Simulation summary

At the r2SCAN+rVV10 level, LaAgSe2 in P-421m shows a band centre from the valence band top (filled shells, Se 4p) of -2.25 eV. At the DFT (r2SCAN) level, NbPd9Cu2 in P4/mmm shows an interband ε2 (0.5 eV) of 94, an interband ε2 (0.75 eV) of 73, an interband ε2 (1 eV) of 62, an interband ε2 (1.25 eV) of 41, an interband ε2 (1.5 eV) of 37 and an interband ε2 (2 eV) of 27. According to DFT (r2SCAN), Ti6FeP2 in P-62m has a largest spin moment within a sphere of 0.58 μB. At the DFT (r2SCAN) level, Y3Au4Si4 in Immm shows a nearest neighbours (Si–Si) of 2.43 Å, a nearest neighbours (Au–Si) of 2.49 Å, a nearest neighbours (Y–Au) of 3.03 Å and a nearest neighbours (Y–Si) of 3.04 Å. At the DFT (r2SCAN) level, Mn3Co2RhAs3 in Amm2 shows a mean Bader basin volume (Mn) of 11.0 Å³, a mean Bader basin volume (Co) of 11.8 Å³, a mean Bader basin volume (Rh) of 16.6 Å³ and a mean Bader basin volume (As) of 17.1 Å³. According to DFT (r2SCAN), RhAuGa4 in Imma has a wavelength (dip in reflectance) of 490 nm and a reflectance (dip in reflectance) of 46 %. At the DFT (r2SCAN) level, Mg14MnZn in Amm2 shows a states at the Fermi level per eV per atom of its element (Mn 3d) of 0.73 and a states at the Fermi level per eV per atom of its element (Zn 3d) of 0.005. At the DFT (r2SCAN) level, HoReB4 in Pbam shows a nearest neighbours (B–B) of 1.74 Å, a nearest neighbours (Re–B) of 2.31 Å and a nearest neighbours (Ho–B) of 2.65 Å.